First-principles data

Sc3CdN in Pm-3m by r²SCAN+rVV10 -> mass density 4.95 g/cm3, atomization energy per atom 4.90 eV/atom, density of states at the Fermi level 0.154 per eV per atom